{"compound": "WTeO6", "space_group": "P2/c", "method": "r2SCAN+U", "volume [Å³ per atom]": 12.1}
{"compound": "Mn10Zn2C5", "space_group": "C2/m", "system": "elements: metals", "method": "r2SCAN meta-GGA", "formation energy E_f of the most favorable swap defect between two different elements [eV]": 1.49}
{"compound": "K12Hg2BiTe5", "space_group": "R3m", "method": "r2SCAN+rVV10", "net spin moment [Bohr magnetons per atom]": 0.00}
{"compound": "Zn2ZrON2", "space_group": "P63mc", "method": "r2SCAN meta-GGA", "mass per unit volume [g cm⁻³]": 5.65, "energy above the convex hull of competing phases [meV atom⁻¹]": 86, "cohesive energy [eV per atom]": 4.74}
{"compound": "Pd3Hg", "space_group": "P63/mmc", "method": "r2SCAN meta-GGA", "mass per unit volume [g cm⁻³]": 13.35, "energy above the convex hull of competing phases [meV atom⁻¹]": 22, "cohesive energy [eV per atom]": 3.34, "density of states at the Fermi energy [per eV per atom]": 1.06}
{"compound": "Mo9O23F8 (001) surface", "space_group": "P1", "method": "r2SCAN+U+rVV10", "remark": "may be polar", "surface formation energy [J/m2]": 0.46}
{"compound": "K2PbHgS4", "space_group": "I-42m", "system": "compare: mixture", "method": "RPBE", "E_g (RPBE) [eV]": 1.36}
{"compound": "Cu2GeI4", "space_group": "P-3m1", "system": "interstitial H", "method": "r2SCAN+rVV10, against HSE06's band edges", "donor ionization energy ΔE_D from the conduction band edge [eV]": 1.67, "acceptor ionisation energy (E_A − E_V) [eV]": 0.89, "deepest defect level measured from the nearest band edge [eV]": 0.89, "ΔE_form(H_i, q = +1) at the VBM [eV]": 1.07}
{"compound": "K2HgTe (102) surface", "space_group": "P4/mmm", "method": "r2SCAN meta-GGA", "remark": "perhaps lowered by a distortion", "surface formation energy [J/m2]": 0.21}
{"compound": "Ag4MoTeO8", "space_group": "F-43m", "method": "r2SCAN meta-GGA", "mass per unit volume [g cm⁻³]": 6.39, "cohesive energy [eV per atom]": 3.95}
{"compound": "Cd4Te3Se", "space_group": "I-42m", "method": "r2SCANh", "calculated smallest direct gap [eV]": 1.56, "calculated band gap with SOC [eV]": 1.32, "mass per unit volume [g cm⁻³]": 5.64, "energy above the convex hull of competing phases [meV atom⁻¹]": 7}
{"compound": "La3YO6", "space_group": "R-3", "method": "HSE06 hybrid DFT", "volume [Å³ per atom]": 17.4}